At the PET-MAD-S 1.6+D3(BJ) (machine-learned potential) level, the indium gallium aluminum antimonide InGaAlSb₃ (P3m1) shows a volume of 30.6 Å³/atom.